Simulation summary

Formula & Symmetry & System & Functional & Remark & Surface energy σ [J m-2] \\
\hline
HgScHo & Pnma & (101) surface plane & DFT-PBEsol & - & 1.26 \\
Hg$_{2}$As$_{3}$P & Pm & (001) surface plane & DFT (r2SCAN) & - & 0.10 \\
Be$_{3}$ZnSe$_{4}$ & P$\bar{4}$m2 & (112) surface plane & r2SCAN+rVV10 & - & 0.82 \\
AlPtNaO$_{4}$ & Imma & (110) surface plane & DFT (r2SCAN) & - & 1.36 \\
InMgAc$_{2}$ & Fm$\bar{3}$m & (321) surface plane & DFT-PBEsol & - & 0.83 \\
Au$_{2}$Pd$_{7}$O$_{10}$ & P$\bar{1}$ & (112) surface plane & DFT (r2SCAN) & - & 1.07 \\
NaNbTe2 & P63/mmc & (10-10) surface & DFT (r2SCAN) & - & 0.45 \\
Ba2HfNbO6 & Fm-3m & (111) surface & DFT-PBEsol & - & 1.64 \\
YAlB$_{2}$O$_{6}$ & R$\bar{3}$ & (10$\bar{1}$4) surface plane & DFT (r2SCAN) & - & 0.90 \\
BiCs$_{3}$Te$_{3}$ & P2$_{1}$3 & (100) surface plane & r2SCAN+rVV10 & - & 0.21 \\
GaAl3As4 & P3m1 & (11-20) surface & DFT (r2SCAN) & - & 0.73 \\
SnOs$_{4}$Sc$_{3}$ & Im$\bar{3}$m & (321) surface plane & DFT (r2SCAN) & - & 1.99 \\
Sc$_{3}$SiSe$_{2}$ & C2/c & (10$\bar{1}$) surface plane & DFT (r2SCAN) & - & 0.68 \\
marcasite-type RuTe2 & Pnnm & (001) surface & DFT (r2SCAN) & - & 1.05 \\
Al$_{2}$Ga$_{4}$Sb$_{5}$As & P3m1 & (11$\bar{2}$0) surface plane & r2SCAN+rVV10 & - & 0.63 \\
SnZnAg$_{2}$TeS$_{3}$ & Cm & (001) surface plane & r2SCAN+rVV10 & may be polar & 0.94 \\